formula  space group  method  density of states within about 0.4 eV of the Fermi level [states/eV per atom]
Sc2Pd8Te  P4/mmm, No. 123  r2SCAN  0.292